DFT results

Formula	Symmetry	Theory	Result
triclinic silver gold oxide (AgAu3O4)	P-1	r²SCAN	mean separation ⟨d⟩ between silver and its 2 closest neighbors 2.080 angstrom
AgAuTa2S6	C2/m	r²SCAN	mean separation ⟨d⟩ between silver and its 2 closest neighbors 2.488 angstrom; mean separation ⟨d⟩ between gold and its 2 closest neighbors 2.332 angstrom
Rh2AgAuP4O16	C2/m	r²SCAN	mean separation ⟨d⟩ between silver and its 2 closest neighbors 2.073 angstrom; mean separation ⟨d⟩ between gold and its 2 closest neighbors 2.002 angstrom